r²SCAN+rVV10 gives the reaction HF(g) → HF(surface, split or whole) on anatase TiO2(001) bearing 4.7 terminal OH groups per nm², after uptake of 1.6 HF per nm² (surface area of 1.28 nm² per cell) (remark: not checked against measurements; a rebuilt layer, which a real surface needn't reach) an integral reaction energy at this coverage, averaged from zero coverage of -1.30 eV and a mean reaction energy between 0.8 nm⁻² and this coverage of -1.29 eV.
r²SCAN+rVV10//rev-vdW-DF2 gives SiClI2* → SiI2* + Cl* on the Si/Ti-terminated C54-TiSi2(131) surface (lattice parameters a < b < c) (remark: not checked against measurements) an energy change of the surface reaction, each species adsorbed on its own of -0.43 eV.
r2SCAN meta-GGA gives [001](110) slip in Sn (I41/amd, no. 141) a length of the slip vector, b of 3.188 Å.
a mean-field microkinetic model on optB88-vdW//rev-vdW-DF2 (worse than guessing on published processes) gives thermal ALD of Mo on Mo(110) from Mo(PhEt)2, then O2, then CH3OH (doses: 10 Pa for 2 s then 100 Pa for 10 s then 100 Pa for 10 s, with 5 s purges, PhEt: ethylbenzene) (remark: this model missed its lab check; the model has no sink for the precursor's carbon, so any that stays limits growth; saturation is unsure, as dense layers rebuild the surface; the window has gaps; near this end, deposition starts late, within 200 more cycles) a lower limit of the ALD temperature window (scanned from 50 to 400 °C) of 175 °C.
LAK + Boltzmann transport with a constant mean free path predicts that Ti2CdC MAX phase (r²SCAN geometry) (remark: the same calculation in r2SCAN missed its lab check; so anisotropic that a polycrystal's value can lie far from the mean) has a Hall carrier density at 295 K from the absolute value of the average Hall coefficient of 1.50 ×10²² cm⁻³ and a Hall-effect mobility at 295 K per nm of carrier mean free path of 2.91 cm²/Vs.
ωB97M-V//r²SCAN+rVV10 gives aniline adsorbed on bare Ge(100), with buckled dimers (p(2×2)) (molecular adsorption, coverage 0.78 nm⁻²) (remark: the same calculation in r2SCAN+rVV10 missed its lab check) an adsorption energy (negative if bound) of -1.45 eV.
LAK ΔSCF on r²SCAN geometries gives an O atom (of a hydroxyl; neighbours In at 2.15 Å (which has 6 O), In at 2.19 Å (6 O), In at 2.48 Å (6 O); H at 0.964 Å; 0.96 Å from the defect) at interstitial H (charge +1; as a hydroxyl; nearest metals In at 2.6 Å, Zn at 2.7 Å, In at 2.8 Å, Ga at 3.0 Å and In at 3.1 Å) in a-InGaZnO4 (low density, 5.53 g/cc) (remark: a learned potential made the glass; without the cell's charged background, about 0.2 eV higher per unit of positive charge) an O 1s core-level shift (CLS) from the mean O binding energy in the pristine film of 1.56 eV.
PBEsol ΔSCF on r²SCAN+rVV10 geometries gives a C atom (in CF2; bonded to 2 F, and to O and Si of the surface) of reacted CF2 (inserted into a surface Si-O bond) on dried non-crystalline SiO2 with strained, surface-exposed Si and free OH at an areal density of 1.4 nm⁻² (0.69 nm⁻² coverage) (remark: not checked against measurements; one small patch, and a learned potential made the glass; the surface is metastable, as it has a lower form; other products may be lower) a C 1s chemical shift referenced to the carbon atom bonded to 2 F in the free CF2 molecule of -1.75 eV.
harmonic transition-state theory on r²SCAN+rVV10//rev-vdW-DF2 gives the surface reaction CO2_ads → CO_ads + O_ads on Ir(111) with 5.8 × 10¹⁴ cm⁻² of preadsorbed O (in-plane cell area 1.03 nm²) (remark: the same calculation in rev-vdW-DF2 missed its lab check on clean surfaces' barriers; the barrier may be too high, as the path starts above the reactants' lowest state) a log10 of the forward rate constant in s⁻¹ at 200 °C of 2.1, a log10 of the forward rate constant in s⁻¹ at 300 °C of 3.6, a log10 of the forward rate constant in s⁻¹ at 400 °C of 4.7, a log10(k_rev/s⁻¹) at 300 °C, per site at unit coverages of 1.4 and a log10 of the reactive sticking coefficient at 300 °C, neglecting site blocking by the layer of -7.5.
transition-state theory on HSE06-D3(BJ)//r²SCAN+rVV10 predicts that the reaction HCOOH → CHO2* + H* on amorphous Al2O3 with 7.2 OH per 100 Å² of surface (lateral cell area 1.11 nm², under 10 Pa of gas) (remark: r2SCAN+rVV10 missed its lab check on sticking probabilities; includes a surface proton's move; no saddle was found; one patch of a glass that a learned potential made; the product can fall back, so it assumes a further step that takes 1 s; the slab has a lower form) has a lg(r_net / s⁻¹) per site, competing pathways excluded, T = 150 °C of 1.8, a lg(r_net / s⁻¹) per site, competing pathways excluded, T = 250 °C of -1.2, a lg(r_net / s⁻¹) per site, competing pathways excluded, T = 350 °C of -3.1 and a lg(r_net / s⁻¹) per site, competing pathways excluded, T = 450 °C of -4.6.
LC-ωPBE-D3(BJ)/SMD//B3LYP-D4 gives the cleavage of the Ta–O bond by HCl in water for the TaO(OH)2-OTaO(OH)2 cluster model of Ta2O5 (extra explicit H2O: 3, etchant: 1 mol/L, preassociated, pathway: metal binds incoming ligand first) (remark: this method missed its lab check; the change with temperature is unreliable; rough, as its top isn't a saddle; the metal has fewer neighbors than in many solids, so may react far more easily than its film; the metal may hold too few waters; ωB97M-V's barriers on metals are below measured ones; forms with a further bridge, which can be much lower, were left out) a lg(k/s⁻¹) per bond from Eyring theory at 80 °C and c(preassociated etchant) = 1 mol/L of 7.5.
transition-state theory on rev-vdW-DF2//r²SCAN+rVV10 gives the reaction [C2H6N]* + HfCp(OMe)3 → OMe* + [C2H6N]Hf(C5H5)(OMe)2 (HfCp(OMe)3 = (cyclopentadienyl)trimethoxohafnium) at a full inhibitor layer of bis(dimethylamino)dimethylsilane (bound by SiMe2(NMe2)2 → SiC4H12N* + C2H6N*; 1.3 per nm²) on pristine W(110) (lateral cell area 1.48 nm², under 10 Pa of gas) (remark: not checked against measurements; a structure isn't fully relaxed; from a constrained structure, not a true saddle; with estimated vibrations) a lg(r_net / s⁻¹) per site, competing pathways excluded, T = 150 °C of -21.7, a lg(r_net / s⁻¹) per site, competing pathways excluded, T = 250 °C of -19.0 and a lg(r_net / s⁻¹) per site, competing pathways excluded, T = 350 °C of -17.1.
r²SCAN-D4//PBE0-D3(BJ) predicts that the gas-phase reaction Ge(SH)4 → Ge(SH)3 + SH (remark: not checked against measurements) has an enthalpy of bond dissociation at 298 K of 285.1 kJ mol⁻¹.
GGA-PBEsol gives Nb-for-Si substitution in the Ru(0001)/a-SiO2/Ru(0001) stack (excess O: 1.1 nm⁻²) (distance 2.5 Å to the electrode's outermost atomic plane, interface 1, bonds to 4 O, 10.5×10¹³ cm⁻²) (remark: one site in one model; only its sign was checked against measurements) an electron barrier shift (positive for an increase in effective work function) of -0.21 eV.
dielectric-dependent range-separated hybrid r²SCAN gives a vacancy of B beside an adatom of H in free-standing monolayer h-BN (remark: such values missed their lab check) an E(0/−) - E_VBM of 3.81 eV and an ε(0/-1) − E_vac of -4.03 eV.
ωB97X-D3(BJ) gives the gas-phase abstraction Ir(MeCp)(chd) + H → Ir(cyclo[C(CH2)CHCHCHCH])(chd) + H2 (chd: 1,3-cyclohexadiene) a ΔS_rxn at 298 K and 1 bar of 17.3 J/(mol K) and a ΣZPE(products) − ΣZPE(reactants) of -9.8 kJ mol⁻¹.